DFT results

crystal & symmetry & system & theory & remark & result \\
\hline
ferroelectric orthorhombic hafnium(IV) oxide & - & vacancy–carbon complex (V$_{\mathrm{O}}$–C$_{\mathrm{O}}$), charge +3, spin 1/2, on the O site with 3 Hf at a mean 2.10 Å and the O site with 4 Hf at a mean 2.18 Å, about C1 symmetry, nucleus: O with 4 Hf at 2.12 to 2.32 Å, 2.77 Å from the atom with the most spin & HSE06 & the electron may be partly the host's own & ¹⁷O hyperfine coupling (A$_{xx}$ + A$_{yy}$ + A$_{zz}$)/3 -14.3 MHz; ¹⁷O dipolar hyperfine coupling T (A∥ = a$_{iso}$ + 2T) -4.86 MHz; oxygen-17 quadrupole coupling constant (QCC) 0.89 MHz; EFG asymmetry parameter η 0.26; ∫(ρ↑ − ρ↓) dV over the atom's Voronoi cell 0.035 electrons; s-orbital spin population in the atom's PAW sphere 0.002 electrons \\
alpha-quartz silicon(IV) oxide & - & silicon-site iridium (Ir$_{\mathrm{Si}}$), charge -2, spin 1/2, about C1 symmetry, nucleus: O with 1 Si at 1.58 Å and 1 Ir at 1.98 Å, 1.98 Å from the atom with the most spin & r²SCAN on HSE06 geometries & in a test radical the isotropic part was over 25% off the all-electron value & ¹⁷O hyperfine coupling (A$_{xx}$ + A$_{yy}$ + A$_{zz}$)/3 -14.6 MHz; ¹⁷O dipolar hyperfine coupling T (A∥ = a$_{iso}$ + 2T) -17.0 MHz \\
β-Ga2O3 & C2/m & Al on Ga's site next to Be on Ga's site, charge +1, spin 1, on the Ga site with 4 O at a mean 1.84 Å and the Ga site with 6 O at a mean 2.00 Å, about C1 symmetry, nucleus: O with 3 Ga at 1.87 to 1.98 Å, 4.65 Å from the atom with the most spin & r²SCAN on HSE06 geometries & in a test radical the isotropic part was over 25% off the all-electron value & ¹⁷O hyperfine coupling (A$_{xx}$ + A$_{yy}$ + A$_{zz}$)/3 -27.0 MHz; ¹⁷O dipolar hyperfine coupling T (A∥ = a$_{iso}$ + 2T) -19.7 MHz \\
α-aluminum(III) oxide & - & magnesium–chlorine complex (Mg$_{\mathrm{Al}}$–Cl$_{\mathrm{O}}$), charge +1, spin 1/2, about C1 symmetry, nucleus: O with 3 Al at 1.86 to 2.02 Å, with the most spin & r²SCAN on HSE06 geometries & this charge is never the stable one; in a test radical the isotropic part was over 25% off the all-electron value & ¹⁷O hyperfine coupling (A$_{xx}$ + A$_{yy}$ + A$_{zz}$)/3 -80.8 MHz; ¹⁷O dipolar hyperfine coupling T (A∥ = a$_{iso}$ + 2T) -93.3 MHz \\
rutile titanium(IV) oxide & P4$_2$/mnm & titanium-site osmium (Os$_{\mathrm{Ti}}$), charge -1, spin 1/2, about C2h symmetry, nucleus: O with 2 Ti at 1.89 to 1.95 Å and 1 Os at 2.02 Å, 2.02 Å from the atom with the most spin, mean of 2 alike & HSE06 & - & ¹⁷O hyperfine coupling (A$_{xx}$ + A$_{yy}$ + A$_{zz}$)/3 -1.54 MHz; ¹⁷O dipolar hyperfine coupling T (A∥ = a$_{iso}$ + 2T) -5.87 MHz; oxygen-17 quadrupole coupling constant (QCC) -3.52 MHz; EFG asymmetry parameter η 0.55; ∫(ρ↑ − ρ↓) dV over the atom's Voronoi cell 0.042 electrons; net p-electron spin within the atom's projector augmented-wave sphere 0.022 electrons \\
MgO & Fm-3m & Ag on Mg's site, charge 0, spin 1/2, about D4h symmetry, nucleus: O with 5 Mg at 1.99 to 2.12 Å and 1 Ag at 2.26 Å, 2.26 Å from the atom with the most spin, mean of 4 alike & DD-PBE0 on HSE06 geometries & - & ¹⁷O hyperfine coupling (A$_{xx}$ + A$_{yy}$ + A$_{zz}$)/3 -13.5 MHz; ¹⁷O dipolar hyperfine coupling T (A∥ = a$_{iso}$ + 2T) -7.56 MHz; oxygen-17 quadrupole coupling constant (QCC) -0.95 MHz; ∫(ρ↑ − ρ↓) dV over the atom's Voronoi cell 0.038 electrons \\
HfZrO$_4$ (hafnium zirconate) & Pc & hafnium-site strontium (Sr$_{\mathrm{Hf}}$), polar orthorhombic phase, Hf and Zr in alternate (001) planes, charge -1, spin 1/2, about C1 symmetry, nucleus: O with 2 Hf at 2.04 to 2.14 Å and 1 Zr at 2.16 Å, 4.56 Å from the atom with the most spin & HSE06 & this charge is never the stable one & ¹⁷O hyperfine coupling (A$_{xx}$ + A$_{yy}$ + A$_{zz}$)/3 -2.63 MHz; ¹⁷O dipolar hyperfine coupling T (A∥ = a$_{iso}$ + 2T) -2.72 MHz; oxygen-17 quadrupole coupling constant (QCC) 1.56 MHz; EFG asymmetry parameter η 0.55; ∫(ρ↑ − ρ↓) dV over the atom's Voronoi cell 0.015 electrons; net p-electron spin within the atom's projector augmented-wave sphere 0.013 electrons \\
m-zirconium(IV) oxide & - & silicon–niobium complex (Si$_{\mathrm{Zr}}$–Nb$_{\mathrm{Zr}}$), charge 0, spin 1/2, about C1 symmetry, nucleus: O with 1 Nb at 2.00 Å and 2 Zr at 2.11 to 2.19 Å, 2.0 Å from the atom with the most spin & r²SCAN on HSE06 geometries & in a test radical the isotropic part was over 25% off the all-electron value & ¹⁷O hyperfine coupling (A$_{xx}$ + A$_{yy}$ + A$_{zz}$)/3 -0.27 MHz; ¹⁷O dipolar hyperfine coupling T (A∥ = a$_{iso}$ + 2T) -4.12 MHz \\